Compound  Symmetry  System  Method  Remark  Result
In6Se3S2  C2/m  -  PBEsol  -  near-Fermi-level density of states (DOS, window half-width ≈ 0.4 eV) 0.253 states/eV per atom
Cd4Pt2Ba  P42/mnm  -  r²SCAN+D3(BJ)  -  near-Fermi-level density of states (DOS, window half-width ≈ 0.4 eV) 0.346 states/eV per atom
lanthanum cobaltate  Pnma  Cl substituting for O (ClO) (site 1 of 2), Cl doping level: 8.33%  r2SCAN  -  near-Fermi-level density of states (DOS, window half-width ≈ 0.4 eV) 0.178 states/eV per atom; spin polarization ratio near the Fermi energy -55.20 %; total spin moment m_s of the cell 6.987 μ_B; max. atomic spin moment m_s 2.768 μ_B
Co3Si  P63/mmc  -  HSEsol  -  near-Fermi-level density of states (DOS, window half-width ≈ 0.4 eV) 0.504 states/eV per atom
Tl9Pd13  P-3m1  neutral Pd monovacancy (VPd) (site 4 of 4), 44-atom supercell  r²SCAN+SOC  -  near-Fermi-level density of states (DOS, window half-width ≈ 0.4 eV) 0.360 states/eV per atom
Ta2Zr4C5  C2/m  -  PBEsol  -  near-Fermi-level density of states (DOS, window half-width ≈ 0.4 eV) 0.288 states/eV per atom; G_VRH 158.3 GPa; Young's modulus (Voigt–Reuss–Hill average) 385.1 GPa; Poisson's ratio from the Hill-averaged bulk and shear moduli 0.216; speed of sound (longitudinal, polycrystalline) 6.957 km s⁻¹; transverse acoustic velocity v_T in polycrystalline form 4.186 km s⁻¹
Sn4Ag3MgBa2  P-4m2  neutral Mg on the Ag site (MgAg) (5-fold site), 30-atom supercell  HSE06  -  near-Fermi-level density of states (DOS, window half-width ≈ 0.4 eV) 0.361 states/eV per atom
RhNi3La2Ge4  C222  Al substituting for Ge (AlGe) (site 1 of 3), 1/12 substitution  GAM  -  near-Fermi-level density of states (DOS, window half-width ≈ 0.4 eV) 0.678 states/eV per atom
Mn2CuGe2  P2/c  As substituting for Ge (AsGe) (6-fold site), 1/12 substitution  PBEsol  -  near-Fermi-level density of states (DOS, window half-width ≈ 0.4 eV) 0.615 states/eV per atom; spin polarization ratio near the Fermi energy -11.98 %; total spin moment m_s of the cell 19.65 μ_B; max. atomic spin moment m_s 1.795 μ_B
Hf5Ge3N  P63/mcm  neutral Ge monovacancy (VGe), 36-atom supercell  r2SCAN  -  near-Fermi-level density of states (DOS, window half-width ≈ 0.4 eV) 0.431 states/eV per atom
Ti2NaO4  Fd-3m  neutral N interstitial defect (N_i), 28-atom supercell  PBEsol  -  near-Fermi-level density of states (DOS, window half-width ≈ 0.4 eV) 0.320 states/eV per atom
Mg14InBi  P4/mmm  neutral Mg vacancy (site 1 of 5), 32-atom cell  LDA  -  near-Fermi-level density of states (DOS, window half-width ≈ 0.4 eV) 0.361 states/eV per atom
Co2Cu9Sb  P-3m1  -  r2SCAN  not the ground state; doubtful  near-Fermi-level density of states (DOS, window half-width ≈ 0.4 eV) 0.351 states/eV per atom; ΔE_mix vs. Pm-3m Cu3Sb and Pm-3m Cu3Co 22.00 meV atom⁻¹
L12 Rh3V  -  -  HSE06  -  near-Fermi-level density of states (DOS, window half-width ≈ 0.4 eV) 0.425 states/eV per atom
Sc5Si2Bi  Fmmm  -  PBEsol  -  near-Fermi-level density of states (DOS, window half-width ≈ 0.4 eV) 1.200 states/eV per atom
TiNb5  C2/m  W substituting for Ti, 1 in 4  HSEsol  -  near-Fermi-level density of states (DOS, window half-width ≈ 0.4 eV) 1.153 states/eV per atom